{"compound": "H-terminated Ge(110) (one H per surface Ge atom)", "system": "etch step (*Ge)(*GeH)Ge(OH)2 + HF(g) → (*Ge)GeF(OH)2 + *GeH2 (HF breaking the Ge-Ge chain bond; once the site has reacted with 1 H2O), periodic slab with a lateral area of 1.36 nm²", "method": "r2SCAN+rVV10", "change Δp in the outward component of the cell's electric dipole moment from the starting surface to the activated complex [e Å]": -0.11, "Hirshfeld (stockholder) charge of the reacting fluorine atom in the activated complex [e]": -0.17, "Hirshfeld (stockholder) charge of the reacting hydrogen atom in the activated complex [e]": 0.04, "change in surface-normal dipole per cell with products adsorbed vs. the pre-reaction surface (outward positive) [e Å]": 0.00}
{"compound": "gas-phase dissociative electron attachment e⁻ + Hf(NMe2)3(O2CH) → Hf(NMe2)3 + O2CH⁻", "method": "r2SCAN-D4//ωB97X-D3(BJ)", "remark": "not checked against measurements", "0 K thermochemical limit for the reaction [eV]": 2.39}
{"compound": "low-cristobalite SiO2(101) carrying 4.9 single (Q³) SiOH groups per 100 Å²", "system": "reaction O-Si(SiCl3)Cl2* + H2O → O-SiCl2(OH)* + SiHCl3 (co-reactant's ligand exchange; following O-H* + Si2Cl6 → O-Si(SiCl3)Cl2* + HCl; the grafted Si is bonded to one O of the surface; SiCl3 = trichlorosilyl), periodic cell with a 1.63 nm² cross section", "method": "r2SCAN+rVV10", "remark": "not checked against measurements; other bonds change too", "final-state energy with the by-product desorbed, referenced to the isolated reactants [eV]": -0.90, "ΔE_rxn from separated reactants to products still adsorbed on the surface [eV]": -1.40, "gaseous product desorption energy [eV]": 0.50}
{"compound": "thermal ALD, film: RuAl, starting surface: RuAl(110), mixed Al/Ru termination, pulse sequence: Ru(CO)5, AlH(CH3)2", "system": "doses: 10 Pa for 2 s then 100 Pa for 10 s, with 5 s purges", "method": "a mean-field microkinetic model on r2SCAN+rVV10//rev-vdW-DF2 (worse than guessing on published processes)", "remark": "this model missed its lab check; growth from the precursor alone may be false; the model has no sink for the precursor's carbon, so any that stays limits growth; saturation is unsure, as dense layers rebuild the surface; the slab's lower magnetic state isn't used; unlimited, CVD-like growth from an endless supply of gas, off the film's composition, with solid C favoured; the co-reactant alone keeps depositing its own metal", "net Al atom uptake per ALD cycle at 200 °C [atoms/nm²]": 5.7, "net Ru atom uptake per ALD cycle at 200 °C [atoms/nm²]": 0.48, "net Al atom uptake per ALD cycle at 300 °C [atoms/nm²]": 700, "net Ru atom uptake per ALD cycle at 300 °C [atoms/nm²]": 74}
{"compound": "the aqueous cleavage of the Si-N bond of Si(NH2)2(OH)-NH2 (a cluster model of silicon nitride) by HO2⁻ (keeping its O-O bond)", "system": "3 further explicit waters, etchant at 1 mol/L, associative path", "method": "PBE0-D3(BJ)/SMD//B3LYP-D4", "remark": "this method missed its lab check", "G_rel of the 3rd intermediate (adduct, T = 25 °C, zero at isolated reactants) [kJ/mol]": -0.8, "ΔG_TS4 relative to the sum of the isolated reactants (Si-N scission, T = 25 °C) [kJ/mol]": 5.5, "relative free energy of the product complex (PC) at 25 °C, with the sum of the isolated reactants set to zero [kJ/mol]": -31.9}
{"compound": "short-circuited Pt(110)/HfO2(001)/Pt(110) capacitor with a polar Pca2_1 film", "system": "8 cation planes thick, fcc Pt strained to fit the film, abrupt single-domain model, polarization counted from cubic fluorite, polarized from bottom to top, with one O moved from the film's outermost layer into the electrode at the bottom interface, one per 79 Å², neutral cell", "method": "r2SCAN+rVV10", "remark": "this method missed its lab check; the electrode is strained by up to 6.2%; an electrode reconstructed; the defect may be spread over several sites; includes a change in the film far from the defect", "energy to remove that O from the film and insert it into the electrode [eV]": 2.70}
{"compound": "NO adsorbed on Ru(0001) precovered with 1.9 chd per nm²", "system": "1.59 nm² cell, chd: 1,3-cyclohexadiene", "method": "rev-vdW-DF2", "Bader charge on the adsorbate (net) [e]": -0.79, "work function change upon adsorption, ΔΦ [eV]": 0.18, "highest harmonic wavenumber of the adsorbate [cm-1]": 1308}
{"compound": "a shorted capacitor of polar (Pca21) Hf0.5Zr0.5O2 (111) between Ru(0001) electrodes", "system": "6 cation planes thick, ordered alloy, hcp Ru strained to fit the film, abrupt single-domain model, polarization counted from cubic fluorite, with Mo in place of all the outermost cations and 1 O added for each outermost cation at its top interface, polarized toward the top interface", "method": "LDA on r2SCAN+rVV10 geometries", "remark": "not checked against measurements; rough, as the potential in the film isn't linear; the film became distorted at an interface", "Ez in the film (+z along the out-of-plane polarization) [MV/cm]": 1.9}